Simulation summary

formula, case, functional, remark, electronic energy of the quartet relative to the doublet [eV]
gaseous RhCp(NMe3)⁻, "doublet, anion of: (cyclopentadienyl)(trimethylamine)rhodium", r²SCAN-D4//ωB97X-D3(BJ), a ground state's spin is unsure; the ion is at best metastable, 0.36
gaseous Fe(chd)(CO)2⁺, "doublet, cation of: dicarbonyl(1,3-cyclohexadiene)iron", r²SCAN-D4//ωB97X-D3(BJ), -, 0.81
gaseous RuI2(CO)⁺, "doublet, cation of: carbonyldiiodoruthenium", r²SCAN-D4//ωB97X-D3(BJ), a ground state's spin is unsure, -0.07
gaseous TaMeCl2⁻, "doublet, anion of: dichloro(methyl)tantalum", ωB97M-V//ωB97X-D3(BJ), a ground state's spin is unsure, 0.08
gaseous MoOClBr⁻, "doublet, anion of: bromochlorooxomolybdenum", PBE0-D3(BJ)//ωB97X-D3(BJ), -, 0.10
gaseous TiCl(NH2)⁻, "doublet, anion of: amidochlorotitanium", ωB97M-V//ωB97X-D3(BJ), -, 0.31
gaseous Os(OH)3, name: trihydroxoosmium, PBE0-D3(BJ)//ωB97X-D3(BJ), -, 0.42
gaseous RhCl2(NH2)⁺, "doublet, cation of: amidodichlororhodium", r²SCAN-D4//ωB97X-D3(BJ), -, 0.34